First-principles data

Formula & Space group & System & Method & Remark & Result \\
\hline
CdZn$_4$S$_5$ & P3m1 & - & r2SCAN meta-GGA & - & formation energy -0.93 eV per atom \\
TbScGe & I4/mmm & - & r2SCAN meta-GGA & 4f moments left out & largest atomic moment 0.26 μB; magnetisation 0.15 T; size of the spin polarisation at Fermi level 48 %; lead of parallel spins over the best other order 13 meV per magnetic atom \\
V2Mo2O11 & Cm & - & r2SCAN meta-GGA & - & computed least direct gap 2.02 eV \\
Ag2HgGeTeS3 & Cm & Hg on Ag's site & a hydrogen-like model (on r2SCAN+rVV10's band mass) & a hydrogen-like estimate & defect's donor level by DD-RSH-CAM, below the conduction-band bottom 0.01 eV; defect's deepest level by DD-RSH-CAM, from the nearer band edge 0.01 eV \\
tricobalt phosphide (Co$_3$P) & I$\bar{4}$ & (101) surface plane & r2SCAN meta-GGA & - & surface energy 1.85 J/m² \\
SbSe$_2$ & C2/m & - & DD-RSH-CAM with spin-orbit coupling & - & computed band gap 1.08 eV \\
ZnGeAsP & I212121 & - & HSE06 hybrid DFT & - & computed band gap 1.63 eV \\
Ag2Ga2SeS3 & C2 & Li on Ga's site & the study of a defect (r2SCAN, against HSE06's band edges) & - & defect's formation energy in mid-gap, under the growth that favours it 1.31 eV; defect's formation energy in mid-gap on its cheapest site, under the growth that favours it 1.31 eV \\
AgBiCl$_4$ & P2/c & - & r2SCAN meta-GGA & - & formation energy -0.99 eV per atom \\
Lu$_3$Th & P6$_3$/mmc & - & r2SCAN meta-GGA & the magnetic order is undecided & largest atomic moment 0.21 μB; magnetisation 0.09 T; size of the spin polarisation at Fermi level 8 % \\
ZrPtGa (210) & Pnma & - & r2SCAN meta-GGA & - & work function 4.05 eV \\
Ca$_2$MgIn$_8$ (113) & P4/mmm & - & RPBE & relaxed again to a volume 9% larger than its try's & adsorption energy of H by RPBE 0.31 eV \\